Calculated properties

Formula, Symmetry, Case, Functional, Remark, Result
Ni3RhFe4, #51, "Ir substituting for Rh (Ir_Rh), 1-in-4 replacement", DFT-r2SCAN, "doubtful: the cells may differ in a second way, such as a distortion that only some of them made, so their differences needn't come from the stated change", mean dopant–neighbour distance over the 12 closest atoms 2.576 Å
NiCoRu, #12, -, DFT-PBEsol, -, v_L (polycrystal) 6.481 km/s; polycrystalline shear wave velocity 3.643 km/s; θ_D^el 536.7 K
NiV3Ta2, #166, "Mo substituting for Ta (Mo_Ta), 1-in-8 replacement", DFT (LDA), -, density of states within about 0.4 eV of the Fermi energy 1.145 states/eV per atom
ZnLaPS(11-20), #166, 6.5 Å slab, DFT-HSE06, -, average distance from each atom to its closest neighbor 2.564 Å; film thickness measured between the outermost atomic centers 5.136 Å; smallest interatomic separation 2.379 Å
SnLiAs(10-11), #166, 7.2 Å slab, GAM, -, EA 3.36 eV
PtMo2C(10-10), #164, 5.0 Å slab, DFT-HSE06, doubtful: it includes the strain energy of another functional's geometry, E_surf 2.32 J m-2
AlInScN3, #15, "neutral N vacancy (V_N) (site 1 of 2), 36-atom host supercell, chemical potentials taken from the elemental phases", DFT (LDA), doubtful: it includes the strain energy of another functional's geometry, defect formation enthalpy ΔH_f 3.79 eV
Y2IrNi, Fm-3m, "(110) surface, 9.5 Å film", BLYP, -, density of states within about 0.2 eV of the Fermi energy 0.613 states/eV per atom
PtSnHfS6, #149, -, rVV10, -, heat of formation -0.82 eV atom⁻¹
AgSO4, #2, "Br substituting for S (Br_S), 1-in-6 replacement", DFT-HSE06, -, density of states within about 0.4 eV of the Fermi energy 0.276 states/eV per atom
Pd6CrMg, #47, "Cu substituting for Cr (Cu_Cr), 1-in-4 replacement", DFT-r2SCAN, -, a-axis lattice constant 3.905 Å; b-axis length 3.906 Å; cell parameter along the c axis 7.806 Å; mean dopant–neighbour distance over the 12 closest atoms 2.737 Å; lattice volume change on a per-atom basis -0.481 %
Ga2Pd3Hf, #164, "neutral Ga vacancy (V_Ga) (next to 6 Hf and 8 Pd), 36-atom supercell", DFT-PBEsol, -, density of states within about 0.4 eV of the Fermi energy 0.448 states/eV per atom
Zr6AuBi2, P31m, "neutral Au-on-Zr antisite (11-fold site), 27-atom cell, from the pure elements", DFT-r2SCAN, -, defect formation enthalpy ΔH_f 1.43 eV
W4TaTi3(010), #35, 9.0 Å slab, DFT-HSE06, -, calculated VBM–CBM gap 0.00 eV
Ge5Si4C, #8, "neutral native Si interstitial (Si_i), 30-atom supercell", DFT-r2SCAN, -, density of states within about 0.4 eV of the Fermi energy 0.110 states/eV per atom
Pd3Co5(11-20), #156, 5.2 Å slab, MACE-MPA-0 (machine-learned potential), -, E_surf 1.86 J m-2